r²SCAN predicts that Ta3B4 on AlN(10-10) has an interfacial energy σ of 2.76 J m⁻².

r²SCAN+rVV10 gives an I-42d ZnSiAs2(101)/P42/mnm GeO2(110) stack a work of separation of 0.69 J m⁻², a minimum distance across the interface d_min of 1.99 Å and an interfacial dipole shift of -0.83 eV.

r²SCAN gives Hf5Si3 on Si(111) an interfacial energy σ of 1.06 J m⁻².

r²SCAN+rVV10 gives C2/m Al2O3(100) on Fm-3m Ag(100) (remark: an idealized interface; this method failed its lab check) a frozen-ion inverse interfacial capacitance of 2.2 m²/F and a ΔEOT (frozen ions) of 0.7 Å.

r²SCAN+rVV10 with HSE06 band edges predicts that Ni(001) on LaScO3(100) (orthorhombic perovskite structure) has an n-type barrier height of 2.17 eV.

r²SCAN+rVV10 gives a R-3c Ga2O3(0001)/Fm-3m Al(111) stack (remark: this method missed its lab check) a clamped-ion relative permittivity of the film in the thickness direction of 3.95.

r²SCAN gives ZrCu5/Ge(111) an interfacial energy σ of 0.27 J m⁻².

r²SCAN predicts that TiIr3/InGaP2(110) has an interfacial energy σ of 0.37 J m⁻².

r²SCAN+rVV10 gives Fdd2 Ag2O3(010) on P42/nmc HfO2(001) a work of separation of 1.58 J m⁻², a minimum distance across the interface d_min of 1.99 Å and an interfacial dipole shift of -0.48 eV.

r²SCAN predicts that Ni/β-Ga2O3(100) has an interfacial energy σ of 2.16 J m⁻².

r²SCAN+rVV10 gives Im-3m Ta(110) on P63/mmc V2AlC(10-10) a work of separation of 3.67 J m⁻², a minimum distance across the interface d_min of 2.22 Å and a work function difference (Ta minus V2AlC) of 0.66 eV.

r²SCAN+rVV10 with HSE06 band edges predicts that the P63/mmc C(0001)/P213 RuSi(110) interface (remark: this method failed a lab check: a barrier's change between two metals on one substrate) has an n-type barrier height of 0.45 eV and a p-type barrier height of 0.25 eV.

r²SCAN+rVV10 predicts that a Fm-3m NbN(100)/R-3c CaCO3(21-34) stack (remark: this method failed a lab check: work of separation) has a work of separation of 1.09 J m⁻².

r²SCAN+rVV10 predicts that a Pmmn Cu3Al(001)/P63/mmc Ti3Al(0001) stack has a work of separation of 3.72 J m⁻², a minimum distance across the interface d_min of 2.48 Å and a work function difference (Cu3Al minus Ti3Al) of 0.46 eV.

r²SCAN with HSE06 band edges gives Ti2Ga3/Ge(001) (remark: this method failed its lab check) an n-type barrier height of 0.44 eV and a p-type barrier height of 0.21 eV.

r²SCAN+rVV10 gives a P4/nmm BaHI(001)/Cmcm SnSe(010) stack a work of separation of 0.25 J m⁻², a minimum distance across the interface d_min of 3.49 Å and an interfacial dipole shift of -0.08 eV.